First-principles data

## Mn7F16 in R-3
Boltzmann equation in r2SCAN+U results
mean width of the phonons, as a share of their frequency, in r2SCAN+U at 300 K: 11.4 %